First-principles data

Within r²SCAN+D3(BJ), Y7AuO12 in C2/c (well-separated dopants) is found to have a net spin magnetisation per cell of 4 Bohr magnetons and a largest local spin magnetic moment μ_spin of 0.879 Bohr magnetons.

Within DFT-HSE06, the (100) surface of Tl4InBr5 in I4/m (15.5 Å film) is found to have a surface energy σ of 0.1 J/m2.

Within MACE-MPA-0 (machine-learned potential), Er(U) (site 1 of 3) in uranous-uranic oxide in Cmcm (1/12 substitution) is found to have an energy of substitution of -0.5 eV.

Within r²SCAN-L, the (100) surface plane of TiV2N in P4/nmm (film 9.0 angstroms in thickness) (remark: doubtful: it includes the strain energy of another functional's geometry) is found to have a surface energy σ of 2.8 J/m2.

Within DFT-HSE06, CdZn4SeTe4 in Cm is found to have an a-axis length of 7.514 angstrom, a cell length b of 4.338 angstrom and a cell parameter along the c axis of 17.97 angstrom.

A neutral Se vacancy (next to 3 Mn) in SrCuMnSe3 in P21/m (24-atom cell, from the pure elements) was studied in DFT-r2SCAN, where its formation enthalpy equals 1.1 eV.

ZrTiS2Se2 in Cm was studied in rVV10, where its formation energy per atom equals -1.4 eV/atom.

Within PET-OMAD-S (machine-learned potential), CaAuAs in P6_3mc is found to have a formation energy per atom of -0.9 eV/atom.

Vac(Ge)^× in SnGeTe2 in Fdd2 (supercell size: 32 atoms, reference: pure elements) was studied in DFT-PBEsol, where its formation enthalpy equals 0.4 eV.

Within DFT-PBEsol, NaLi2H3N2 in Pm is found to have a theoretical largest eigenvalue gap in the neighborhood of the Fermi level of 1.152 eV and a theoretical HOMO-LUMO energy gap ΔE_HL of 1.152 eV.

Ti(V) in NaCaVO4 in Cmcm (1/4 substitution) was studied in DD-RSH-CAM, where its net spin magnetisation per cell equals 1 Bohr magnetons.

Within DFT-PBEsol, Re(Cr) in elemental chromium in Im-3m (1/32 substitution) (remark: doubtful) is found to have a density of states N(E) averaged over approximately E_F ± 0.4 eV of 0.710 states/eV per atom, a net spin magnetisation per cell of 0.087 Bohr magnetons and a largest local spin magnetic moment μ_spin of 0.532 Bohr magnetons.